Simulation summary

crystal & space group & case & theory & remark & result \\
\hline
Al$_{4}$GaAsSb$_{4}$ (11$\bar{2}$0) surface & R3m & 6.4 Å film & HISS & - & computed E$_{g}$ 0.84 eV \\
PdBa$_{2}$Ge (11$\bar{2}$0) surface & R3m & 4.5 Å film & r2SCAN & - & average DOS within approximately ±0.2 eV of the Fermi level 1.246 states/eV per atom \\
InNaGe & F$\bar{4}$3m & neutral germanium self-interstitial, 24-atom cell & HISS & - & average DOS within approximately ±0.4 eV of the Fermi level 0.173 states/eV per atom \\
V5Mo3 & P4/mmm & (110) surface, 10.7 Å film & r2SCAN & - & average DOS within approximately ±0.2 eV of the Fermi level 0.917 states/eV per atom \\
A15 PtMo$_{3}$ & - & scandium atom occupying a molybdenum lattice site, 1 in 24 & r2SCAN & - & lattice parameter a 4.998 Å; average distance from the dopant site to its 14 nearest neighbors 2.930 Å; volume change per atom 0.776 % \\
Hf$_{3}$Se & I$\bar{4}$ & - & MACE-MPA-0 (machine-learned potential) & - & modulus of rigidity (Hill average) 53.46 GPa; E$_{VRH}$ 142.7 GPa; C$_{11}$ 201.7 GPa; C$_{12}$ 120.3 GPa; C$_{13}$ 104.3 GPa; C$_{33}$ 233.7 GPa \\
Mg5LaAg4 & P4/mmm & neutral Ag interstitial, 40-atom cell & PBEsol & - & average DOS within approximately ±0.4 eV of the Fermi level 0.405 states/eV per atom \\
Mo$_{13}$Nb$_{3}$ & Amm2 & neutral carbon interstitial defect, 32-atom cell & r2SCAN+SOC & - & average DOS within approximately ±0.4 eV of the Fermi level 0.547 states/eV per atom \\
CuCo$_{3}$TaTi & R3m & - & optPBE-vdW & - & average DOS within approximately ±0.4 eV of the Fermi level 1.358 states/eV per atom \\
VAgK$_{2}$Cl$_{6}$ (10$\bar{1}$0) surface & P$\bar{3}$m1 & 5.9 Å film & HSE06 & - & maximum local spin moment 1.852 μ_B \\
Ag5BiTe6 & C2/m & neutral Te-on-Ag antisite (site 1 of 3), 36-atom cell & r2SCAN & - & mean radial displacement of the defect's first coordination shell (positive outward) 0.057 Å; largest atomic shift in the host crystal 0.279 Å \\
PdSn4 & C2/m & Sb substituting for Sn (site 3 of 3), 1 in 24 & r2SCAN & - & average DOS within approximately ±0.4 eV of the Fermi level 0.440 states/eV per atom \\
Mn$_{2}$NbZr (110) surface & Fm$\bar{3}$m & 6.5 Å film & r2SCAN & - & average DOS within approximately ±0.2 eV of the Fermi level 0.862 states/eV per atom; spin polarization near E$_{F}$ -35.54 %; maximum local spin moment 3.214 μ_B \\
Ga$_{2}$PtCa & - & (010) thin film, about 10 Å thick & LDA & - & work function Φ 3.03 eV \\
Ti3InN & Pm-3m & Ge substituting for In, 25% Ge & r2SCAN & - & computed energy separation between the highest filled and lowest empty states 0.000 eV \\
Y$_{5}$LaC$_{3}$Se$_{3}$ & Cm & - & HSEsol & - & computed E$_{g}$ 0.39 eV \\
IrFe$_{2}$ (110) surface & C2/m & 7.9 Å film & LDA & - & magnetic moment per atom 2.09 μB/atom \\
GaNb$_{2}$N (10$\bar{1}$0) surface & P6$_{3}$/mmc & 10.8 Å film & optPBE-vdW & - & average DOS within approximately ±0.2 eV of the Fermi level 0.565 states/eV per atom \\
Ga$_{5}$InSr$_{5}$ & P$\bar{6}$m2 & neutral helium interstitial defect, 33-atom cell, from the pure elements & PET-OMat-S (machine-learned potential) & - & E$_{form}$ 0.46 eV \\
Rh10GeAs4 & C2/m & Ag substituting for Rh (site 4 of 5), 1 in 30 & r2SCAN & - & ΔE$_{sub}$ 0.82 eV \\
Ni$_{2}$PtRu (110) surface & P4/mmm & 5.6 Å film & r2SCAN & doubtful & average DOS within approximately ±0.2 eV of the Fermi level 1.341 states/eV per atom \\
CuCaO$_{2}$ & P4/mmm & - & PBEsol+DMFT & - & highest long-lived on-site d-electron moment in the paramagnetic (PM) phase 0.223 μ_B; maximum instantaneous local moment of a d shell 0.789 μ_B \\
W$_{4}$Mo$_{4}$Nb$_{2}$Ta & C2/m & - & r2SCAN & - & mass density 13.78 g/cm3; average distance from each atom to its closest neighbor 2.742 Å; lattice parameter a 16.30 Å; b 3.186 Å; c 7.144 Å; lattice angle β of the conventional cell 105.2 degrees \\
Y4ZrSi3 & P-31m & Nb substituting for Zr, 1 in 4 & r2SCAN & - & average DOS within approximately ±0.4 eV of the Fermi level 0.649 states/eV per atom \\
KCl3 & P-1 & - & HSE06 & - & mean atomic volume 34.5 Å³/atom \\
Zn$_{2}$SrK$_{2}$Se$_{4}$ & C2/m & - & HSE06 & - & mean atomic volume 29.0 Å³/atom \\
Zr$_{2}$Mg$_{3}$ (0001) surface & R$\bar{3}$m & 12.9 Å film & HSE06 & doubtful: it includes the strain energy of another functional's geometry & E$_{surf}$ 2.28 J/m^2 \\
strontium orthogermanate & I4/mmm & neutral strontium self-interstitial, 35-atom cell & PBE0 & - & computed energy separation between the highest filled and lowest empty states 3.247 eV \\
CuAg$_{4}$Mg$_{5}$ & P4/mmm & - & LDA & - & average DOS within approximately ±0.4 eV of the Fermi level 0.277 states/eV per atom \\
Ni$_{3}$La$_{2}$Si$_{2}$ (001) surface & C2/m & 11.9 Å film & r2SCAN & - & average distance from each atom to its closest neighbor 2.495 Å; extent of the slab's atomic coordinates along the surface normal 10.52 Å; minimum interatomic distance 2.234 Å \\
TiCoNiZn & I-4m2 & (100) surface, 3.8 Å film & PBEsol & - & E$_{surf}$ 2.28 J/m^2 \\
In$_{2}$Au$_{3}$Pd & C2/m & - & PET-MAD-S 1.6 (machine-learned potential) & - & bulk modulus B$_{0}$ 89 GPa \\